Calculated properties

Compound; Space group; System; Theory; Remark; Result
hydrogen interstitial in low-density a-InGaZnO4 with a density of 5.24 g cm⁻³; -; simulation cell of 168 atoms, sample ID 4; HSE06 (relaxed in HSE06); "a learned potential made the glass; not checked against measurements; the RPA puts such levels lower in energy"; "transition level below conduction band (+1/-1, between each charge's most stable site, counting only the hydride at -1) -0.66 eV; transition level below conduction band (+1/-1, between each charge's most stable site) -0.25 eV"
the reaction NH3* → NH2* + H* on Mo(110); -; -; RPBE//rev-vdW-DF2; -; "activation barrier from the adsorbed reactant 0.92 eV; energy of the transition state relative to the gas-phase reactant 0.26 eV"
clean (0001) face of Al2O3 in the alpha phase; -; "surface Al atom (bonded to 3 O, and to N of the adsorbate; 0.1 Å above the adsorbate-free surface's top heavy atom) beside intact adsorbed NF3, areal coverage of 0.73 per square nanometer"; PBEsol ΔSCF on r2SCAN+rVV10 geometries; "its lab check passed, but had no case like this; its calibration, in a metal, may not carry over; at best metastable, as a reacted form is lower"; core-level Al 2p3/2 binding energy (from the vacuum level of the adsorbate-free surface, calibrated to one measured line) 78.71 eV
beta-Si3N4; P63/m; interstitial O next to interstitial O, in its lowest form at each charge; DFT (r2SCAN); not checked against measurements; "relaxation volume (charge -2, Fermi level at the valence band top) 12.0 Å³; relaxation volume (charge -2, Fermi level at the conduction band bottom) 7.4 Å³; slope of the formation energy with tensile biaxial strain in the (001) plane (charge -2, Fermi level at the valence band top) -320 meV/%; slope of the formation energy with tensile strain under uniaxial stress along [100] (charge -2, Fermi level at the valence band top, minimum over orientations) -179 meV/%; slope of the formation energy with tensile strain under uniaxial stress along [100] (charge -2, Fermi level at the valence band top, maximum over orientations) -19 meV/%"